DFT results

[r2SCAN] rhombohedral CoNiSi4 (R-3m): net magnetic moment = 0.0 μB/atom
[r2SCAN] PaCr4C4 (I4/m): net magnetic moment = 0.0 μB/atom
[r2SCAN] orthorhombic HfLi3Mg6O12Ta (F222): net magnetic moment = 0.0 μB/atom
[r2SCAN] tetragonal Ba3Ge4Se (I4/mcm): net magnetic moment = 0.0 μB/atom
[r²SCAN+U] triclinic BeO48W12Y11 (P1) (remark: the magnetic order is undecided): net magnetic moment = 0.0 μB/atom
[HSE06] monoclinic Na2O8Sr3 (C2/m): net magnetic moment = 0.0 μB/atom
[r²SCAN+rVV10] tetragonal Cd5Hg5S8Te2 (P-4): net magnetic moment = 0.0 μB/atom
[r2SCAN] Mg3Rh3Bi (R-3m): net magnetic moment = 0.0 μB/atom
[HSE06] CsAgHfS3 (Cmcm): net magnetic moment = 0.0 μB/atom
[r²SCAN+U+rVV10] CrRuCl6 (R3): net magnetic moment = 0.0 μB/atom
[r2SCAN] tetragonal MnNi (P4/nmm): net magnetic moment = 0.0 μB/atom
[r²SCAN+rVV10] rhombohedral Ag4Ba3 (R-3): net magnetic moment = 0.0 μB/atom
[r2SCAN] tetragonal Ca3NaS3Si (P-42m): net magnetic moment = 0.0 μB/atom
[HSE06] tetragonal GeHgLi2O4 (I-42m): net magnetic moment = 0.0 μB/atom
[r2SCAN] tetragonal N3Nb2 (P42/nmc): net magnetic moment = 0.0 μB/atom
[r²SCANh] Mn11RhSe12 (C2/m): net magnetic moment = 0.2 μB/atom
[r2SCAN] rhombohedral CoCu4Ni2 (R-3m) (remark: the magnetic order is undecided): net magnetic moment = 0.5 μB/atom
[HSE06] Ra3Sn2Te6 (R-3c): net magnetic moment = 0.0 μB/atom
[r2SCAN] hexagonal Be4MoN4 (P63mc): net magnetic moment = 0.0 μB/atom
[PBEsol] Ir16Si9 (Fm-3m): net magnetic moment = 0.0 μB/atom
[r2SCAN] olivine-type Ca2S4Si: net magnetic moment = 0.0 μB/atom
[r2SCAN] trigonal KO3RbSe (P-3m1): net magnetic moment = 0.0 μB/atom
[r2SCAN] tetragonal Ge2Nb (I4/mmm): net magnetic moment = 0.0 μB/atom
[r2SCAN] tetragonal Hg5K9Te5Tl (I-4): net magnetic moment = 0.0 μB/atom
[r2SCAN] CoPt (P-3m1): net magnetic moment = 0.0 μB/atom; vs observed: CoPt (CuAu type, P4/mmm): saturation moment per atom 1 μB (0 K, ordered state)
[optB86b-vdW] TaW17MoS35 (Cm) (remark: the magnetic order is undecided): net magnetic moment = 0.0 μB/atom
[r²SCAN+rVV10] hexagonal InTe3W3 (P63/m): net magnetic moment = 0.0 μB/atom
[r2SCAN] trigonal B13C3N12 (P-3m1): net magnetic moment = 0.0 μB/atom
[r²SCAN+rVV10] orthorhombic BiLa5S9 (Cmc21): net magnetic moment = 0.0 μB/atom
[r2SCAN] trigonal CoFe5Sc2Ti (P-3m1): net magnetic moment = 1.1 μB/atom
[r2SCAN] hexagonal B23C18N23 (P-6m2): net magnetic moment = 0.0 μB/atom
[r2SCAN] tetragonal Ca8IO2Sb5 (I422): net magnetic moment = 0.0 μB/atom